We ran HSE on platinum replacing iridium (Pt_{Ir}) (site 1 of 2) in Ir2Si (Pnma, orthorhombic) (sublattice concentration 1/16) (remark: doubtful: it includes the strain energy of another functional's geometry) and found that its substitution energy is 0.07 eV.

We ran GGA-PBEsol on oxygen replacing carbon (O_{C}) in V4Au2CN (P-3m1, trigonal) (sublattice concentration 1/4) and found that its substitution energy is -1.98 eV.

When Br substituting for S in MgZn3STe3 (Amm2) (1 in 4) is calculated with r²SCAN, the substitution energy is 0.85 eV.

When indium replacing palladium (In_{Pd}) (4-fold site) in La2Pd3IrSn4 (C222, orthorhombic) (sublattice concentration 1/9) is calculated with HSE, the substitution energy is 1.50 eV.

We ran rVV10 on lead replacing hafnium (Pb_{Hf}) in 1T-HfTe2 (sublattice concentration 1/9) and found that its substitution energy is 2.43 eV.

We ran DFT-LDA on arsenic replacing nitrogen (As_{N}) (next to 2 Ge) in Y2ZnGeN4 (Pm, monoclinic) (sublattice concentration 1/16) (remark: doubtful: it includes the strain energy of another functional's geometry) and found that its substitution energy is -0.89 eV.

When sulfur replacing oxygen (S_{O}) in Y2AuP2O (C2/m, monoclinic) (sublattice concentration 1/6) is calculated with GGA-PBEsol, the substitution energy is 3.31 eV.

We ran SCAN+rVV10 on Ga substituting for Mn in RbK2Mn2F7 (I4/mmm) (1 in 4) (remark: not the ground state; doubtful: it includes the strain energy of another functional's geometry) and found that its substitution energy is 2.58 eV.

We ran HSE on scandium replacing niobium (Sc_{Nb}) (6-fold site) in Nb3Si2 (P4/mbm, tetragonal) (sublattice concentration 1/18) and found that its substitution energy is -0.30 eV.

We ran r2SCAN+D3(BJ) on phosphorus replacing oxygen (P_{O}) in BaLu2O4 (I41/amd, tetragonal) (sublattice concentration 1/16) (remark: doubtful: it includes the strain energy of another functional's geometry) and found that its substitution energy is 6.10 eV.

When Lu substituting for Y in YSnSe2O (Cmme) (1 in 6) is calculated with optB88-vdW (remark: doubtful: it includes the strain energy of another functional's geometry), the substitution energy is 0.44 eV.

When silicon replacing germanium (Si_{Ge}) in Rh3Ge2 (P-3m1, trigonal) (sublattice concentration 1/12) is calculated with N12 (remark: doubtful: it includes the strain energy of another functional's geometry), the substitution energy is -0.75 eV.